| formula | system | functional | remark | gallium-71 quadrupolar coupling C_Q [MHz] | quadrupole asymmetry parameter η |
|---|---|---|---|---|---|
| amorphous InGaZnO<sub>4</sub> (a-InGaZnO<sub>4</sub>) | Ga atom (bonded to 4 O; 3.61 Å from the defect) at an O vacancy (charge 0; the missing O was bonded to 3 In and 1 Ga; nearest metals Ga at 1.8 Å, In at 2.0 Å, In at 2.3 Å, In at 2.6 Å and Ga at 3.6 Å) | r²SCAN | such values missed their lab check; a learned potential made the glass; it may ionize in a larger cell | 12.4 | 0.58 |